First-principles data

According to mBEEF, the (11-20) surface of Ni3GeSi (P-6m2) (7.6 Å film) (remark: doubtful: it includes the strain energy of another functional's geometry) has a surface energy of 1.66 J/m².
According to PET-OMat-S (machine-learned potential), a neutral titanium monovacancy (site 2 of 4) in orthorhombic Ti6NbBi (#38) (32-atom cell, μi = μi(pure element)) has a formation energy of 1.26 eV.
At the HSE06 level, tetragonal Li2SnF6 (#136) shows a computed smallest direct gap of 7.669 eV.
According to LDA, Sb substituting for P (site 3 of 5) in Mo8P5 (Pm) (1 in 10) (remark: doubtful: it includes the strain energy of another functional's geometry) has a substitution energy of 3.08 eV.
According to PBEsol, orthorhombic ordered Hg0.5Zn0.5Se(100) (#33) (3.6 Å slab) has a surface energy of 0.23 J/m².
According to PBEsol, rhombohedral MgBiO3 (#146) has an elastic constant C13 of 68.86 GPa, an elastic constant C33 of 170.8 GPa, an elastic constant C44 of 55.14 GPa and a Poisson's ratio (Hill average) of 0.297.
At the r2SCAN+SOC level, a substitutional antimony impurity at the germanium site (4-fold site) in orthorhombic Ba2AuIn4Ge3 (#21) (1/9 substitution) shows a density of states within about 0.4 eV of the Fermi level of 0.362 states/eV per atom.
According to PBEsol, tetragonal VNi2Zn (#123) has a density of states within about 0.4 eV of the Fermi level of 0.706 states/eV per atom.
At the MS-PBEl level, a substitutional silicon impurity at the sulfur site in cubic Cu3AsS4 (#215) (1/16 substitution) (remark: doubtful: it includes the strain energy of another functional's geometry) shows a substitution energy of 1.61 eV.
According to LDA, orthorhombic Ge3O4(010) (#55) (12.5 Å slab) has an ionization potential of 6.02 eV.
At the HSEsol+SOC level, a two-dimensional crystal of monoclinic BiSe2 (#12) (thickness of 2 layers) shows an ionization potential of 5.29 eV.
According to TASK, rhombohedral Fe2Co2Al (#166) has a net magnetic moment of 1.70 μB per atom.
According to LDA, a neutral zinc monovacancy (8-fold site) in hexagonal CaCu2Zn9 (#191) (36-atom cell, μi = μi(pure element)) (remark: doubtful: it includes the strain energy of another functional's geometry) has a formation energy of 1.56 eV.
At the TASK level, trigonal Co4Ag5Cu3 (#156) shows a density of states within about 0.4 eV of the Fermi level of 0.567 states/eV per atom, a spin polarisation near the Fermi level of -56.80 % and a largest spin moment on one atom of 2.063 μB.
At the sX-LDA level, orthorhombic MgZn2S3(010) (#44) (5.8 Å slab) shows an electron affinity of 3.67 eV.
According to r2SCAN, a neutral palladium-on-selenium antisite defect in rhombohedral PdSe (#160) (30 atoms per supercell) has a density of states within about 0.4 eV of the Fermi level of 0.502 states/eV per atom.
According to LDA, cubic ScZrZn2 (#225) has an elastic constant C44 of 75.96 GPa, a Poisson's ratio (Hill average) of 0.315, a longitudinal speed of sound in a polycrystal of 5.102 km/s, a transverse speed of sound in a polycrystal of 2.652 km/s and an elastic Debye temperature of 341.7 K.
According to BEEF-vdW, a substitutional cadmium impurity at the magnesium site in cubic MgHfNiZn (#216) (1/8 substitution) has a substitution energy of 0.36 eV.
At the PBEsol level, Ta3Mo (Pmma) shows a density of states within about 0.2 eV of the Fermi level of 0.922 states/eV per atom.
According to r2SCAN, Au substituting for Cd in cinnabar-type CdTe (P3121) (1 in 12) has a lattice constant a of 4.559 Å, a lattice constant c of 10.36 Å, a mean distance from the doped site to its 4 nearest neighbours of 2.907 Å and a change in volume per atom of -1.508 %.
According to r2SCAN, the (10-10) surface of BaCa6 (R-3) (9.5 Å film) has a density of states within about 0.2 eV of the Fermi level of 1.534 states/eV per atom.
According to PBEsol, Ga substituting for Zr in ZrO2 (P42/nmc) (1 in 8) has a lattice constant a of 3.595 Å, a lattice constant c of 5.084 Å, a mean distance from the doped site to its 4 nearest neighbours of 1.886 Å and a change in volume per atom of -1.239 %.
According to r2SCAN, tetragonal CoPdP(100) (#129) (7.1 Å slab) has a mean distance to the nearest neighbour of 2.228 Å, a distance between the film's outermost nuclei of 5.370 Å and a shortest distance between two atoms of 2.139 Å.
At the HSE06 level, rhombohedral RuRh2Pd (#166) shows a density of states within about 0.2 eV of the Fermi level of 0.742 states/eV per atom and a mean Fermi velocity of 6.727 10⁵ m/s.
According to BLYP, a neutral S vacancy (site 2 of 2) in La5AgS8 (I-4) (28-atom cell) has a computed widest gap near the Fermi level of 1.143 eV and a computed gap between filled and empty levels of 1.143 eV.
At the r2SCANh level, Cd3Zn3Te2S2Se2 (Cm) shows a volume of 26.3 Å³ per atom.
At the LDA level, a neutral antimony monovacancy (site 2 of 3) in trigonal Sb3Te2S (#164) (48-atom cell, μi = μi(pure element)) (remark: doubtful: it includes the strain energy of another functional's geometry) shows a formation energy of 1.73 eV.
According to TM, a neutral gold-on-indium antisite defect in monoclinic Au4Cu3In (#12) (32 atoms per supercell) (remark: doubtful) has a density of states within about 0.4 eV of the Fermi level of 0.321 states/eV per atom.
According to HSE06, a substitutional aluminum impurity at the platinum site in tetragonal Zr4PtCu (#123) (1/4 substitution) has a substitution energy of 1.76 eV.
According to rVV10, triclinic HfAt4 (#2) has a computed widest gap near the Fermi level of 1.437 eV and a computed gap between filled and empty levels of 1.437 eV.
At the PBEsol level, a neutral manganese monovacancy (site 1 of 2) in rhombohedral MgMn2SnO6 (#146) (40-atom cell, μi = μi(pure element)) shows a formation energy of 1.81 eV.
At the r2SCAN+rVV10 level, a neutral barium monovacancy (site 2 of 2) in orthorhombic Ba3ZrTi2O9 (#38) (30 atoms per supercell) shows a computed widest gap near the Fermi level of 2.773 eV and a computed gap between filled and empty levels of 0.000 eV.